First-principles data

The (11-20) surface of Sc3AsTe3 (space group P63/m) (ending in half a plane of As over Sc) was studied in r²SCAN+rVV10, where its outward shift δz of outer As atoms with respect to mid-slab equals -0.09 Å. The (100) surface of C6H7BrN2O3Pb (space group P21/c) (ending in Br over H) was studied in r²SCAN+rVV10, where its outward shift δz of outer Br atoms with respect to mid-slab equals -0.14 Å. Within r2SCAN meta-GGA, the (101) surface plane of LaIrSiN (space group P4/nmm) (La-terminated, with Ir beneath) is found to have an outward shift δz of outer La atoms with respect to mid-slab of -0.34 Å. Within r2SCAN meta-GGA, the (101) surface plane of CeIr2Si2 (space group I4/mmm) (terminated by a half-occupied layer of Ce, with Ir beneath) is found to have an outward shift δz of outer Ce atoms with respect to mid-slab of -0.07 Å.